PbAg2SnS4 (space group Imma); PET-MAD-S 1.6 (machine-learned potential); volume per atom 22 Å³ per atom